harmonic transition-state theory on r2SCAN+rVV10//rev-vdW-DF2 predicts that the reaction Ru(chd)(CO)3* → Ru(CO)3* + chd* on Al-terminated RuAl(100) precovered with 4.3 C2H5 per nm² (1.61 nm² cell, chd: 1,3-cyclohexadiene) (remark: the same calculation in rev-vdW-DF2 missed its lab check on clean surfaces' barriers; may be too fast, as any rise to the separated fragments isn't counted) has a log10 of the rate constant of the forward reaction in s⁻¹ at 200 °C of 3.2, a log10 of the rate constant of the forward reaction in s⁻¹ at 300 °C of 4.8 and a log10 of the rate constant of the forward reaction in s⁻¹ at 400 °C of 5.9.

harmonic transition-state theory on rev-vdW-DF2 predicts that the reaction TaCp2(NH)* → TaCp2N* + H* on N-terminated ε-TaN(10-11) (remark: this method missed its lab check on barriers) has a log10 of the rate constant of the forward reaction in s⁻¹ at 200 °C of -0.4, a log10 of the rate constant of the forward reaction in s⁻¹ at 300 °C of 2.0 and a log10 of the rate constant of the forward reaction in s⁻¹ at 400 °C of 3.7.

harmonic transition-state theory on RPBE//rev-vdW-DF2 gives the surface reaction Al(CH3)3(ads) → Al(CH3)2(ads) + CH3(ads) on (CH3)3CN-covered Mo(321) (3.0 (CH3)3CN per nm²) (periodic surface cell of 1.67 square nanometres) (remark: it may split as it lands; the layer has a lower arrangement that the search missed; the layer rearranges into a higher form than its reference, and a lower one may exist; the search may have missed a lower arrangement of the layer; may be too fast, as any rise to the separated fragments isn't counted; the reactant is unbound in this method, so this means little) a log10 of the rate constant of the forward reaction in s⁻¹ at 200 °C of 3.2, a log10 of the rate constant of the forward reaction in s⁻¹ at 300 °C of 4.9 and a log10 of the rate constant of the forward reaction in s⁻¹ at 400 °C of 6.1.

harmonic transition-state theory on optB88-vdW//rev-vdW-DF2 gives the step cyclo[C(CH3)(SiI)CHCHCHCH]* → cyclo[C(CH3)(Si)CHCHCHCH]* + I* on silicon-terminated HfSi(210) (axes b < c < a) (remark: the same calculation in rev-vdW-DF2 missed its lab check on barriers; no saddle, as the path falls straight to the products) a log10 of the rate constant of the forward reaction in s⁻¹ at 200 °C of 9.8, a log10 of the rate constant of the forward reaction in s⁻¹ at 300 °C of 10.2, a log10 of the rate constant of the forward reaction in s⁻¹ at 400 °C of 10.5 and a log10 kb (s⁻¹ per site, unit coverages) at 300 °C of 11.9.